Calculated properties

An O atom (bonded to 4 Zn at 1.92 to 2.04 Å) in amorphous Ga-Zn oxide (Ga:Zn = 1:2) (defect-free, quenched sample 7) was studied in LAK on r2SCAN geometries (remark: such values missed their lab check; a learned potential made the glass), where its quadrupole coupling C_Q of ¹⁷O equals 3.10 MHz. An O atom (bonded to 2 In and 2 Ga; to 1 In and 2 Ga without the defect; 3.43 Å from the defect) at interstitial H (charge -1; as H on metal; nearest metals Ga at 1.6 Å, In at 2.1 Å, Ga at 2.8 Å, Ga at 2.8 Å and Ga at 2.8 Å) in amorphous indium-gallium oxide (1:2 In:Ga) was studied in HSE06 on r2SCAN geometries (remark: such values missed their lab check; a learned potential made the glass; usually not the lowest form at this charge), where its quadrupole coupling C_Q of ¹⁷O equals 4.48 MHz. An O atom (bonded to 1 In and 2 Ga; 3.05 Å from the defect) at an O vacancy (charge +2; the missing O was bonded to 1 In and 2 Ga; nearest metals Ga at 2.0 Å, In at 2.0 Å, Ga at 3.0 Å, Ga at 3.1 Å and Ga at 3.5 Å) in amorphous In-Ga-Zn oxide (In:Ga:Zn = 2:3:1) was studied in DFT-r2SCAN (remark: such values missed their lab check; a learned potential made the glass), where its quadrupole coupling C_Q of ¹⁷O equals 5.22 MHz and its field-gradient asymmetry η equals 0.84. An O atom (bonded to 2 In and 1 Ga at 1.85 to 2.22 Å) in amorphous indium-gallium oxide (1:1 In:Ga) (defect-free, quenched sample 8) was studied in r2SCAN with semicore states (remark: such values missed their lab check; a learned potential made the glass), where its quadrupole coupling C_Q of ¹⁷O equals 4.49 MHz.